First-principles data

Formula	Symmetry	System	Theory	Remark	Substitution energy [eV]
NbS	P3m1	Ba substituting for Nb, 1 in 18	r2SCAN+SOC	doubtful: it includes the strain energy of another functional's geometry	2.3
orthorhombic MoWTi2Se8	Imm2	point defect Cd(Ti), 1 of 4 replaced	r2SCAN+D3(BJ)	-	3.5